Computed values

Task: estimate the optB86b-vdW on r2SCAN geometries result for substitutional Sc on the Hf site in HfN (hafnium(III) nitride) in Fm-3m, No. 225 (remark: not checked against measurements).
Answer: Sc impurity formation energy, referenced to bulk Sc and bulk Hf -0.95 eV

Q: What does HSE give for a complex of substitutional Ca on the Zr site and substitutional Ta on the Zr site in monoclinic zirconium(IV) oxide (charge 0, spin 1/2, about C1 symmetry, nucleus: O with 2 Zr at 2.01 Å and 1 Ca at 2.31 Å, 2.89 Å from the atom with the most spin) (remark: this charge is never the stable one)?
A: The ¹⁷O A-tensor eigenvalue of smallest magnitude is 0.62 MHz, the ¹⁷O A-tensor eigenvalue of intermediate magnitude is 0.78 MHz, the ¹⁷O HFC principal value Aii (greatest in magnitude) is -10.7 MHz and the core spin-polarisation contribution to A_iso(¹⁷O) is 3.04 MHz.

Q: What does BEEF-vdW on rescaled rev-vdW-DF2 geometries give for outward diffusion of S at the Si-terminated ZrSi2(021) surface (axes c < a < b, 1.6 S atoms/nm², from its most stable site 2.58 to 5.16 Å deep to that up to 2.58 Å deep) (remark: not checked against measurements; metastable, as a structure with a displaced host atom lies over 1 eV lower; a lower route may have been missed; the saddle leads to a state with a displaced host atom; not the effective barrier, as the route passes a lower minimum that would trap the atom)?
A: The energy of the saddle point relative to the starting site, without zero-point energy is 0.10 eV.

Task: estimate the r²SCAN result for a Zn atom (bonded to 4 O; 2.84 Å from the defect) at interstitial H (charge -1; as a hydroxyl; nearest metals In at 2.5 Å, Zn at 2.5 Å, Zn at 2.6 Å, Zn at 2.6 Å and Zn at 2.7 Å) in amorphous In-Zn oxide (In:Zn = 1:3) (remark: such values missed their lab check; a learned potential made the glass; it may ionize in a larger cell; metals trap two of the electrons, and in HSE06 such forms are almost never as stable as charge +1; includes a lasting rearrangement of the glass).
Answer: ⁶⁷Zn quadrupole coupling constant (C_Q) 18.0 MHz and EFG asymmetry parameter η 0.83

Q: What does LAK on r2SCAN geometries give for a Ga atom (with a share of the trapped electrons; neighbours O at 1.83, 1.89 and 1.90 Å; nearest metal Zn at 2.58 Å; 1.59 Å from the defect) at an O vacancy (charge 0; the missing O was bonded to 1 Ga and 2 Zn; nearest metals Zn at 1.3 Å, Ga at 1.6 Å, Zn at 1.7 Å, Zn at 3.4 Å and Ga at 3.5 Å) in amorphous Ga-Zn-O with Ga:Zn = 1:2 (remark: such values missed their lab check; a learned potential made the glass)?
A: The ⁷¹Ga QCC (C_Q) is 11.4 MHz and the EFG asymmetry parameter η is 0.63.

Q: What does r²SCAN give for a metal with a share of the trapped electrons at interstitial H (charge -1; with two electrons trapped on metals) in amorphous phase of In-Ga-Zn-O with 4:2:3 cation stoichiometry (remark: such values missed their lab check, which had only other elements; a learned potential made the glass; most sites may ionize in a larger cell; some sites include a lasting rearrangement of the glass; most sites are probably less stable than at charge +1)?
A: The mean absolute nuclear quadrupole coupling constant C_Q of indium-115 across 30 sites where that atom is indium is 261 MHz, the minimum magnitude of the ¹¹⁵In quadrupolar coupling constant C_Q over 30 In sites is 74 MHz, the max abs(C_Q) for ¹¹⁵In over 30 sites where that atom is In is 418 MHz, the 1σ spread in the magnitude of C_Q(¹¹⁵In) across 30 In sites is 94 MHz, the mean absolute nuclear quadrupole coupling constant C_Q of indium-115 across the 9 sites with 3 bonded oxygen neighbours is 324 MHz and the mean absolute nuclear quadrupole coupling constant C_Q of indium-115 across the 16 sites with 4 bonded oxygen neighbours is 266 MHz.

Task: estimate the r2SCAN+rVV10 on r2SCAN geometries result for an Ni atom inserted into amorphous MgSiO3 (defect charge 0, energetically preferred site of each cell, arithmetic mean over cells) (remark: not checked against measurements; a learned potential made the glass; the glass settled further in some cells).
Answer: solution energy relative to bulk Ni 2.33 eV and E_sol vs. isolated Ni atom -2.52 eV

Q: What does DD-PBE0 on HSE06 geometries give for substitutional Au on the Si site in zinc-blende Si0.5Ge0.5 (an ordered alloy, charge 0, spin 1/2, about Cs symmetry, nucleus: Si with 4 Ge at 2.38 to 2.41 Å, 2.38 Å from the atom with the most spin, mean of 2 alike) (remark: not the lowest state that a search found; the ground state is unsure; sensitive to the k-mesh)?
A: The spin-up minus spin-down electron count in the atom's Voronoi cell is 0.038 electrons.

Task: estimate the HSE06-D3//r2SCAN+rVV10 result for O3 adsorbed on bare NiO(100) (coverage 0.73 per nm², intact) (remark: not checked against measurements; the gap nearly closes, so it's sensitive to the cell and method; no Hubbard U).
Answer: E_ads (negative for stable adsorption) -0.98 eV

Task: estimate the r²SCAN result for vacancy-assisted diffusion of substitutional Se on P sites in zinc-blende gallium monophosphide (path: the lowest for long-range travel, charge -2) (remark: not checked against measurements).
Answer: diffusion energy barrier 3.07 eV

Q: What does PBEsol ΔSCF on r2SCAN+rVV10 geometries give for an O atom (bonded to Ru, and to Si of the surface; one of 2 alike) of intact adsorbed RuO4 on H–Si(110) (one Si–H bond per top-layer atom) (surface concentration Γ = 0.80 nm⁻²) (remark: its lab check passed, but had no case like this; at best metastable, as a reacted form is lower; a bond of the surface opens; less sure, as electrons probably drifted into a level that the hole pulls down)?
A: The O 1s BE (vs. E_vac of the adsorbate-free surface, one-point calibration to experiment) is 535.90 eV.

Q: What does HSE06 ΔSCF on r2SCAN+rVV10 geometries give for a Cl atom (in Cl5Si2; bonded to Si; one of 5 alike) of the adsorbed product of the step O-H* + Si2Cl6 → O-Si(SiCl3)Cl2* + HCl (SiCl3 = trichlorosilyl) on GaAs(110) with one OH adsorbed at each top-layer Ga site and one H at each top-layer As site (surface concentration Γ = 0.74 nm⁻²) (remark: its lab check passed, but had no case like this; the surface is metastable, as it has a lower form; the product may have lower forms)?
A: The Cl 2p3/2 BE (vs. E_vac of the adsorbate-free surface, one-point calibration to experiment) is 205.31 eV.

Q: What does HSE give for substitutional Pb on the Al site in ordered AlSb0.125As0.875 in F-43m, No. 216 (site 16e of an ordered alloy, 4 As neighbours, ⟨d⟩ = 2.48 Å)?
A: The minimum Pb–As interatomic distance in charge state +1 is 2.67 Å, the distance of the Pb atom from the lattice site, charge +1 is 0.05 Å, the minimum Pb–As interatomic distance in charge state 0 is 2.75 Å, the distance of the Pb atom from the lattice site, charge 0 is 0.03 Å, the minimum Pb–As interatomic distance in charge state -1 is 2.81 Å and the distance of the Pb atom from the lattice site, charge -1 is 0.38 Å.

Task: estimate the optB88-vdW//rev-vdW-DF2 result for Al(CH3)3 adsorbed on Al/Rh-terminated RhAl(110) precovered with 3.0 CH2CHCH2 per nm² (1.01 nm² cell) (remark: the same calculation in rev-vdW-DF2 missed its lab check on clean surfaces).
Answer: adsorption energy (negative values indicate binding) -1.16 eV and change in E_ads with respect to the pristine surface (positive = less strongly bound) 0.27 eV

Q: What does r2SCAN+rVV10 on r2SCAN geometries give for one additional Rh atom in an amorphous SiOₓ network with x = 1.5 (EF halfway between the valence and conduction band edges) (remark: not checked against measurements; the glass is a bond-switching model; no lower charge was tried)?
A: The energetically favored charge state is 0.00 e.

Task: estimate the TASK on r2SCAN geometries result for Si3Ge (P-4m2) with a substitutional Al concentration of 1.9×10²⁰/cm³ (0.521% of Si lattice sites) (ordered alloy, periodic neutral dopants, site beside 2 Si and 2 Ge, undoped r2SCAN lattice, site symmetry mm2, no SOC) (remark: not checked against measurements; another form is close in energy, and other methods may prefer it).
Answer: carrier group velocity at the Fermi surface divided by that of the pristine host band, corrected for the array's zone folding 0.98, spectral weight of the unfolded band at the Fermi surface 83 %, Al-projected weight of the band at EF 1.4 % and site-projected band weight at the Fermi surface (replaced atom, before doping) 0.3 %